Calculated properties

Task: estimate the HSE06-D3(BJ)//r2SCAN+rVV10 result for the reaction N-H* + SiH3(NsBu2) → N-SiH3* + HNsBu2 (first ligand exchange; NsBu2 = di-sec-butylamido) on β-phase Si3N4(0001) at coverages of 6.0 NH2 nm⁻² and 6.0 NH nm⁻² (calculated in a cell of 1.50 square nanometers) (remark: r2SCAN+rVV10 missed its lab check on barriers).
Answer: activation barrier (from the adsorbed state) 1.37 eV, transition-state energy (relative to the separated reactants) 0.68 eV, reverse barrier (from the adsorbed products) 1.44 eV and overall barrier (largest rise from any state to a later one, desorption included) 1.37 eV

Task: estimate the hybrid DFT (HSE06) result for gallium substituting for hafnium near the interface of amorphous HfO2 on amorphous InGa3Zn2O8 (within a-HfO2, 1.7 Å beyond interface 1, first shell of 5 O) (remark: one site in one model; shallow levels aren't counted).
Answer: stable charge with the Fermi level at the VBM of amorphous InGa3Zn2O8 0.00 e and stable charge with the Fermi level at the CBM of amorphous InGa3Zn2O8 -1 e

Q: What does DFT (PBEsol) give for the band of the symmetric Si-C stretch of CH3 bonded to Si (mixed with the symmetric Si-O stretch of O bonded to two Si; one mode per cell) at the reacting site before the step O-SiMe3* + GaMe3 → O-GaMe2* + SiMe4 (earlier: SiMe3(NMe2) binds at O-H and loses NMe2 as HNMe2) on (101)-oriented alpha-cristobalite SiO2 with 4.9 Q3 Si-OH surface sites per nm² (cell covering 1.6 square nanometres) (remark: not checked against measurements; less sure, as it couples to atoms that were held; rough, from few k-points)?
A: The infrared intensity (per cell, summed over both in-plane directions) is 1.1 km/mol.

Task: estimate the optB88-vdW//rev-vdW-DF2 result for Sc(acac)3 adsorbed on Al/Sc-terminated Al3Sc(111) precovered with 4.9 CH3 per nm² (2.03 nm² cell, acac: acetylacetonate) (remark: the same calculation in rev-vdW-DF2 missed its lab check on clean surfaces).
Answer: adsorption energy (negative if bound) -1.81 eV